[PBEsol] CsIrTe2 in R-3m, +2.25% uniaxial strain along [0001]: energy relative to the unstrained cell = 2.124 meV/atom, uniaxial stress, positive in tension = 1.008 GPa
[LDA] Al₄AsSb₃ in P4̄m2, under uniaxial strain of -2% in the [100] direction: energy relative to the unstrained cell = 3.043 meV/atom, uniaxial stress, positive in tension = -1.825 GPa
[GFN1-xTB (tight binding)] GaAl₃As₄ in P4̄3m, biaxially strained by +3% in the (001) plane: energy relative to the unstrained cell = 8.939 meV/atom, mean in-plane stress, positive in tension = 2.041 GPa
[r²SCAN] chalcopyrite lithium indium telluride, biaxially strained by +0.8% in the (110) plane: energy relative to the unstrained cell = 0.653 meV/atom, mean in-plane stress, positive in tension = 0.386 GPa
[r²SCAN] chalcopyrite magnesium germanium phosphide, [001] axis strained by +2.4%, remaining dimensions unchanged: energy relative to the unstrained cell = 3.397 meV/atom, uniaxial stress, positive in tension = 2.046 GPa
[PBEsol] MgCd₂HgSe₄ in I4̄2m, biaxially strained by +2.4% in the (001) plane: energy relative to the unstrained cell = 3.917 meV/atom, mean in-plane stress, positive in tension = 0.928 GPa
[r²SCAN] InAlPSb in R3m, -1.2% uniaxial strain along [1-100]: energy relative to the unstrained cell = 0.989 meV/atom, uniaxial stress, positive in tension = -0.964 GPa
[BEEF-vdW] CuAu-ordered CuInS2 in P-4m2, +1% biaxial strain in the (001) plane, other dimensions held: energy relative to the unstrained cell = 1.602 meV/atom, mean in-plane stress, positive in tension = 1.263 GPa
[rev-vdW-DF2] PtS₂ (platinum disulfide) in R3̄m, biaxially strained by -3.6% in the (0001) plane: energy relative to the unstrained cell = 32.51 meV/atom, mean in-plane stress, positive in tension = -7.429 GPa
[SevenNet-l3i5+D3(BJ) (machine-learned potential)] MgHg₃SSe₂Te in Cm, biaxially strained by -1.2% in the (100) plane: energy relative to the unstrained cell = 1.783 meV/atom, mean in-plane stress, positive in tension = -0.825 GPa
[PBEsol] 10H-zinc sulfide in P6₃mc, biaxially strained by +1.5% in the (112̄0) plane: energy relative to the unstrained cell = 3.757 meV/atom, mean in-plane stress, positive in tension = 2.084 GPa
[PBEsol+D3] wurtzite aluminum antimonide in P6₃mc, biaxially strained by +0.75% in the (0001) plane: energy relative to the unstrained cell = 1.062 meV/atom, mean in-plane stress, positive in tension = 0.914 GPa
[r2SCAN+SOC] HgTe in F-43m, -1.5% biaxial strain in the (001) plane: energy relative to the unstrained cell = 1.906 meV/atom, mean in-plane stress, positive in tension = -0.584 GPa
[PET-MAD-S 1.6 (machine-learned potential)] AlB2-type hafnium diboride, +2.25% biaxial (101̄0) strain at constant perpendicular cell length: energy relative to the unstrained cell = 14.59 meV/atom, mean in-plane stress, positive in tension = 10.05 GPa
[rigid-ion Morse (force field)] tetragonal BaTiO3 in P4mm, -1.6% biaxial strain in the (110) plane (remark: doubtful): energy relative to the unstrained cell = 7.377 meV/atom, mean in-plane stress, positive in tension = -5.895 GPa
[r²SCAN] Mg2CdHg4S7 in R3m, +1.5% biaxial strain in the (0001) plane: energy relative to the unstrained cell = 3.402 meV/atom, mean in-plane stress, positive in tension = 1.446 GPa